| formula | symmetry | functional | result |
|---|---|---|---|
| Ga₂TeSe | R3̄m | PET-OMAD-S (machine-learned potential) | Hill shear modulus 21.55 GPa; Hill Young's modulus E_H 57.57 GPa; elastic constant C11 89.08 GPa; elastic constant C12 45.73 GPa; elastic constant C13 41.87 GPa; elastic constant C33 89.25 GPa |
| La₂SrSnO₆ | R3̄ | PET-OMAD-S (machine-learned potential) | Hill shear modulus 36.38 GPa; Hill Young's modulus E_H 92.36 GPa; elastic constant C11 139.2 GPa; elastic constant C12 60.80 GPa; elastic constant C13 28.20 GPa; elastic constant C33 103.6 GPa |
| Rb₂LiZrOF₅ | I4mm | DFT (PBEsol) | Hill shear modulus 17.35 GPa; Hill Young's modulus E_H 45.18 GPa; elastic constant C11 78.73 GPa; elastic constant C12 17.58 GPa; elastic constant C13 28.36 GPa |
| SrMgO4 | C2 | PET-MAD-S 1.6 (machine-learned potential) | Hill shear modulus 37.47 GPa; Hill Young's modulus E_H 99.40 GPa; Poisson's ratio ν_H in the Hill approximation 0.327; isotropic aggregate V_P 6.042 km s⁻¹; transverse acoustic velocity v_T in polycrystalline form 3.067 km s⁻¹; Θ_D (elastic) 444.3 K |